crystal; space group; system; functional; workfunction [eV]
orthorhombic Ti2Ta2Zn(100) surface; Fmmm; thickness t = 6.9 Å; SCAN+rVV10; 4.1
tetragonal BaCa2Mg(110) surface; P4mm; thickness t = 8.7 Å; DFT-PBEsol; 2.7
rhombohedral Sc4Co2Cu(0001) surface; R-3m; thickness t = 7.0 Å; hybrid DFT (HSE06); 2.9
orthorhombic Pd3Ag4(100) surface; Immm; thickness t = 5.6 Å; HSEsol; 4.7